DFT results

We ran transition-state theory with Eckart tunneling on ωB97M-V//ωB97X-D3(BJ) on the gas-phase reaction HfCp2Cl2 + cyclo[NHSiH2NHSiH2] → Hf(NHSiH2NHSiH2(cyclo[CHCHCHCHCH]))CpCl2 (second reactant: a molecular model of a silazane ring of two Si; surface modeled: silicon nitride) (remark: not checked against measurements; a structure keeps a stray imaginary mode) and found that its log10 of the bimolecular rate constant in cm³/(molecule·s) at 100 °C (high-pressure limit) is -30.2, its log10 of the bimolecular rate constant in cm³/(molecule·s) at 200 °C (high-pressure limit) is -27.2, its log10 of the bimolecular rate constant in cm³/(molecule·s) at 300 °C (high-pressure limit) is -25.3 and its log10 of the bimolecular rate constant in cm³/(molecule·s) at 400 °C (high-pressure limit) is -23.9.

We ran ωB97M-V/C-PCM//B3LYP-D4 with no outer waters on the aqueous ligand exchange [InF(H2O)5]²⁺ + F⁻ → [InF2(H2O)4]⁺ + H2O (remark: the same calculation in ωB97M-V/SMD missed its lab check; a structure keeps a stray imaginary mode) and found that its log K for binding at 25 °C is 23.8.

When aqueous-phase HBr attack cleaving the Ti–N linkage of the Ti(OH)3-NHTi(OH)3 cluster representing an oxidized titanium nitride surface (1 M pre-complexed etchant, +3 explicit H2O, new metal-ligand bond forms first) is calculated with PBE0-D3(BJ)/SMD//B3LYP-D4 (remark: this method missed its lab check; includes the metal's uptake of water; the metal may hold too few waters; forms with a further bridge, which can be much lower, were left out), the free energy of the pre-reaction complex with respect to the isolated reactants at 25 °C is -45.0 kJ/mol, the relative Gibbs energy ΔG of the intermediate (bond uncleaved, incoming non-water group bound to the metal, 25 °C, separated reactants as zero) is -28.8 kJ/mol, the ΔG_TS2 relative to the free reactants (Ti-N breaking, T = 25 °C) is -8.1 kJ/mol and the ΔG(separated reactants → product complex) at 25 °C is -71.1 kJ/mol.

When a free-standing (01-11) film of 6 cation layers cut from hexagonal (P-3m1) La2O3 (indexing cell 3.9 × 3.9 × 6.1 Å, surface cell 2×1, HF coverage per face: 5 per 55 Å²) is calculated with r2SCAN+rVV10 (remark: not checked against measurements), the average bond length of 2-fold coordinated surface F is 2.38 Å, the average q_Bader of surface F bound to 2 cations is -0.80 e, the average bond length of 5-fold coordinated surface F is 2.73 Å, the average q_Bader of surface F bound to 5 cations is -0.84 e, the average bond length of 4-fold coordinated surface O is 2.46 Å and the average q_Bader of surface O bound to 4 cations is -1.36 e.

When the reaction Si-O + NH3 → Si-NH2 + H-O of one molecule with one Si-O bond in organosilicate glass (SiCOH) with two methyl groups to three Si (modelled as Si27C18O45H54) (at one 1.61 Å bond picked as typical, with the attacked Si bonded to 4 O, and the leaving O to 2 Si at an angle of 145° to the bond) is calculated with r2SCAN+rVV10 (remark: this method missed its lab check on reaction energies; the glass is a bond-switching model), the free energy change of the reaction at 25 °C with every gaseous species at 1 bar is 1.17 eV, the free energy change of the reaction at 400 °C with every gaseous species at 1 bar is 1.77 eV and the free energy change of the reaction at 900 °C with every gaseous species at 1 bar is 2.52 eV.

When the gas-phase ligand exchange Co(tmeda)Cl2 + Si2H6 → CoH(tmeda)Cl + SiH3SiH2Cl (tmeda: tetramethylethylenediamine) is calculated with ωB97X-D3(BJ), the entropy of reaction at 298 K and 1 bar is 26.4 J/(mol K) and the ΔZPE of reaction is -3.6 kJ/mol.

When an O atom (bonded to 2 In and 2 Zn; 3.07 Å from the defect) at interstitial H (charge -1; as H on metal; nearest metals In at 1.7 Å, Ga at 2.7 Å, Zn at 3.0 Å, Zn at 3.3 Å and Ga at 3.5 Å) in amorphous InGaZnO4 of low density (5.24 g/cm³) is calculated with LAK on r2SCAN geometries (remark: such values missed their lab check; a learned potential made the glass; usually not the lowest form at this charge; the sign means little, as η is near 1), the ¹⁷O quadrupole coupling constant (C_Q) is 3.25 MHz.

When an antiparallel bilayer of ZrS2 on H-MoTe2 in AbA CbA stacking (anion positions in capital letters, lowest plane first, strained to remove the lattice mismatch) is calculated with LDA (remark: not checked against measurements; rough, as the gap is nearly or fully closed), the valence band edge referenced to the upper vacuum level is -5.727 eV and the conduction-band minimum (CBM) measured from the upper-surface vacuum level is -5.708 eV.

We ran r²SCAN on wurtzite AlN with Li on 2.08% of the cation sites and Si on 4.17% of the cation sites (stress-free, one quasi-random Al45Si2LiN48 cell, single domain) (remark: the same calculation in r2SCAN+rVV10 missed its lab check) and found that its piezoelectric coefficient d33 is 5.1 pm/V, its piezoelectric coefficient d31 is -2.1 pm/V, its piezoelectric coefficient d15 is -2.5 pm/V and its clamped-film piezoelectric coefficient d33,f along c is 3.93 pm/V.

We ran HISS on a Hf_Al center in α-Al2O3 in R-3c, #167 (total spin moment of 1 μB in the 0 charge state and 0 μB in the -1 charge state) (remark: this method missed its lab check) and found that its (0/-1) defect level above the top of the valence band is 8.25 eV and its (0/-1) defect level below the bottom of the conduction band is 1.19 eV.

We ran PBEsol ΔSCF on r2SCAN+rVV10 geometries on a surface Pt atom (bonded to 12 Pt; 2.3 Å below the surface's top heavy atom; one of 16 alike) of bare Pt(111) and found that its EB(Pt 4f7/2) (EF = 0, calibrated to one experimental line) is 71.02 eV and its Pt 4f7/2 binding energy shift relative to the substrate peak is -0.04 eV.

When the etch step F2(g) → F (on a further H) + F (on the site's neighbour Si), with the surface's Si-H parted, which frees HF (the first reaction of F2 near the Si-Si chain bond of (*Si)(*SiH)2SiF) on Si(110), with one H on each top Si atom (1.25 nm² cell) is calculated with RPBE//r2SCAN+rVV10 (remark: not checked against measurements), the product energy relative to the separated reactants is -6.31 eV.

When N on O's site in wurtzite ZnO in P63mc (charge -1, C3v symmetry, local vibrational mode: the 2nd highest of 3, mainly a stretch of Zn-N) is calculated with PBEsol at r2SCAN's lattice (remark: its lab check passed, but had no case like this), the harmonic wavenumber ν̃ is 609 cm⁻¹.

When a surface O atom (bonded to 3 Hf, and to Hf of the adsorbate; 1.2 Å below the adsorbate-free surface's top heavy atom) beside the adsorbed product of the step O-H* + Hf(NEt2)4 → O-Hf(NEt2)3* + HNEt2 on hydroxylated monoclinic HfO2(-111), with 2.3 terminal OH and 2.3 bridging OH per nm² (coverage 0.76 per nm²) is calculated with r2SCAN ΔSCF on r2SCAN+rVV10 geometries (remark: its lab check passed, but had no case like this; the product may have lower forms), the O 1s BE (vs. E_vac of the adsorbate-free surface, one-point calibration to experiment) is 535.06 eV, the O 1s binding energy shift relative to the substrate peak is -0.14 eV, the initial-state component of the O 1s binding energy shift with respect to the substrate line is -0.10 eV and the final-state term of ΔEB(O 1s) relative to the substrate peak is -0.04 eV.

We ran r2SCAN+rVV10 on a surface O atom (bonded to Si, and to Mo of the adsorbate; 0.1 Å above the adsorbate-free surface's top heavy atom) beside the adsorbed product of the step O-MoOCl3* + NH3 → O-MoOCl2(NH2)* + HCl (earlier: MoOCl4 binds at O-H and loses Cl as HCl) on α-cristobalite SiO2(101) with 4.9 Q³ silanols/nm² (at a coverage of 0.61/nm²) (remark: the product may have lower forms) and found that its interatomic distance between bonded O and Si atoms is 1.62 Å and its oxygen–molybdenum bond distance to the adsorbate is 1.88 Å.

We ran rev-vdW-DF2 on the band of the bend of OH bonded to three Mg (the lower in wavenumber of 2 such; 2 modes per cell) at the reacting site after the step O-H* + HfCl4 → O-HfCl3* + HCl on hydroxylated MgO(111), with 13.1 bridging OH per nm² (slab model with a cell area of 0.9 nm²) (remark: such values missed their lab check in r2SCAN+rVV10; the product may have lower forms; less sure, as it couples to atoms that were held) and found that its intensity-weighted average harmonic wavenumber is 685 cm⁻¹.

When V2H in I41/amd, #141 is calculated with r²SCAN, the lattice parameter a is 5.856 Å and the lattice constant c is 6.645 Å. Measurements on it find a = 6.001, c = 6.619 Å (β1, tetragonal).

When interstitially incorporated Co in amorphous GeSe2 (charge state +2, EF at midgap, averaged over the lowest-energy site of each cell) is calculated with HSE06 on r2SCAN geometries (remark: not checked against measurements; a learned potential made the glass; the guest binds to a flaw of the glass in some cells), the formation energy with μ_Co set to the energy of an isolated Co atom is -3.15 eV.

When Zn on Ga's site in free-standing monolayer GaSe is calculated with HSE06 (remark: such values missed their lab check), the (+1/0) defect level above the top of the valence band is 0.57 eV, the (+1/0) defect level below the bottom of the conduction band is 2.28 eV, the CTL (+1/0) w.r.t. vacuum is -5.75 eV, the (0/-1) defect level above the top of the valence band is 1.04 eV, the (0/-1) defect level below the bottom of the conduction band is 1.80 eV and the CTL (0/-1) w.r.t. vacuum is -5.27 eV.

We ran HSE06 on r2SCAN geometries on an extra Cu atom in amorphous SiO2 with one OH group to six Si (charge -1, Fermi level at mid-gap, mean over cells' lowest sites) (remark: not checked against measurements; the glass is a bond-switching model) and found that its formation energy with μ_Cu set to the energy of an isolated Cu atom is 0.44 eV.

When gaseous Sr(dmp)2 (dmp: 3-dimethylaminopropyl) is calculated with PBE0-D3(BJ), the dipole moment is 5.37 D, the HOMO level is -4.12 eV, the calculated HOMO-LUMO energy gap is 3.23 eV, the zero point energy is 864.3 kJ/mol, the standard molar entropy S°_m(298 K) is 577 J/(mol K) and the calculated harmonic wavenumber of the strongest IR absorption band is 2956 cm⁻¹.

We ran HISS on an As dangling bond (backed by one Al, one Ga and one In) near the interface of Al2O3 on As-terminated In0.5Ga0.5As(001) (1.1 Å into the In0.5Ga0.5As from interface 1, the upper As-terminated (001) face of In0.5Ga0.5As against Al2O3, total charge +1, reaction: As-H → bare As + H in a nearby bond) (remark: one path at one site in one model; the bonds that change differ from those named; may include a change elsewhere in the stack; not checked against measurements) and found that its energy of the transition state relative to the neutral passivated site alone and a hole at the valence edge of In0.5Ga0.5As is 1.46 eV and its energy of the final state relative to the neutral passivated site alone and a hole at the valence edge of In0.5Ga0.5As is 0.55 eV.

When a V_Sr center in tetragonal SrTiO3 (charge -1, spin 1/2, about C1 symmetry, nucleus: Sr with 12 O at 2.63 to 2.88 Å, 2.78 Å from the atom with the most spin) is calculated with HSE06 (remark: this charge is never the stable one; some of the distortion may be the host's own), the CQ(⁸⁷Sr) is 5.43 MHz, the EFG asymmetry parameter η is 0.15, the net spin within the atom's Voronoi cell is -0.003 electrons, the s contribution to the site's PAW-sphere spin magnetisation is -0.001 electrons and the atomic d spin population ρd (PAW sphere) is -0.002 electrons.

When antipolar orthorhombic ZrO2 (Pbca) with 6.25 cat.% Al, 3.12 cat.% Ge and charge-compensating oxygen vacancies (1.56% of O sites) (no applied stress, one SQS realization with cell contents Zr29Al2GeO63) is calculated with r2SCAN+rVV10 (remark: not checked against measurements), the smallest pseudocubic lattice constant is 5.016 Å, the intermediate pseudocubic lattice parameter is 5.048 Å and the max(apc, bpc, cpc) is 5.219 Å.

We ran one-shot HSE06 on r2SCAN+rVV10 orbitals and geometries on a t-ZrO2 (100) slab in vacuum (P42/nmc, 8 cation layers) (hkl in the 3.6 × 3.6 × 5.2 Å cell setting, O → 2 F substitution at a coverage of 3 per 37 Å² on each surface) (remark: not checked against measurements; it may have no barrier to the lower form; only metastable; the k-mesh can miss a band edge) and found that its electron affinity (EA) from the bulk conduction band minimum, higher-vacuum-level face is 4.89 eV and its depth of the bulk conduction band minimum below vacuum on the lower-vacuum-level side is 4.77 eV.

We ran rev-vdW-DF2//r2SCAN+rVV10 on the reaction O-H* + MoOF4 → O-MoOF3* + HF on amorphous WO3 with 4.1 OH per nm² (a model of tungsten's native oxide) (1.46 nm² cell) (remark: r2SCAN+rVV10 missed its lab check on barriers; an unconfirmed saddle; one patch of a glass that a learned potential made) and found that its activation energy from the adsorbed state is 0.34 eV and its ETS relative to the separated reactants is -0.46 eV.

We ran optB88-vdW//rev-vdW-DF2 on the reaction Co(acac)* → Co* + acac* on Co(0001) (acac: acetylacetonate) (remark: the same calculation in rev-vdW-DF2 missed its lab check; the saddle has no imaginary mode on a rigid slab) and found that its forward barrier Ea,fwd, referenced to the adsorbed reactant is 0.52 eV.

We ran RPBE//rev-vdW-DF2 on SiI3OC(CH3)(CHC(CH3)(O)) on the Co/Si-terminated CoSi(100) surface (remark: the same calculation in rev-vdW-DF2 missed its lab check; a lower, chelated state may have been missed) and found that its ΔE_ads (negative for stable adsorption) is -0.33 eV and its formation energy with gas-phase CH4, H2O, SiH4, HI and H2 molecules as reference is 4.10 eV.

We ran r2SCAN with semicore states on an O atom (bonded to 3 In and 1 Ga at 1.87 to 2.36 Å) in amorphous In-Ga-Zn-O (In:Ga:Zn = 2:1:1) (sample 7, generated by quenching, no defect introduced) (remark: such values missed their lab check; a learned potential made the glass) and found that its ¹⁷O quadrupole coupling constant (C_Q) is 3.75 MHz.

We ran PBE0-D3(BJ)//ωB97X-D3(BJ) on the gas-phase dissociation InMe(PH3) → In(PH3) + CH3 (remark: not checked against measurements) and found that its dissociation energy at 0 K is 2.15 eV.

We ran one-shot HSE06 on r2SCAN+rVV10 orbitals and geometries on a polar o-phase (Pca21) Hf0.5Zr0.5O2 (100) film with 6 layers of metal ions and vacuum on both sides (spontaneous polarization along c, Hf/Zr/Hf/Zr plane sequence, top and bottom surfaces each with 1 H2O added per 26 Å²) (remark: the same calculation in r2SCAN+rVV10 missed its lab check) and found that its surface energy (mean of both faces, relative to the crystal and free H2O at 0 K) is 0.39 J/m2 and its total-energy change on adsorption per H2O added to the pristine slab (negative if stabilizing) is -1.683 eV.

We ran rev-vdW-DF2//r2SCAN+rVV10 on the removal of one surface atom as PBr3(g) on initially bare InP(110) surface at HBr coverage of 6.1 nm⁻² (in-plane supercell area: 1.47 nm2) (remark: not checked against measurements; a rebuilt layer, which a real surface needn't reach; an upper bound) and found that its energy of removal at the most favourable site found, using surface ligands where any are needed is 3.77 eV.